Simulation summary

Formula  System  Method  Remark  C_Q (e²qQ/h) of ⁶⁷Zn [MHz]
amorphous GaZnO_x (Ga/Zn = 2/1)  Zn atom (bonded to 4 O; 2.63 Å from the defect) at interstitial H (charge -1; as a hydroxyl; nearest metals Ga at 2.5 Å, Ga at 2.5 Å, Zn at 2.6 Å, Zn at 2.7 Å and Ga at 3.1 Å)  HSE06 on r²SCAN geometries  such values missed their lab check; a learned potential made the glass; metals trap two of the electrons, and in HSE06 such forms are almost never as stable as charge +1; includes a lasting rearrangement of the glass  -14.5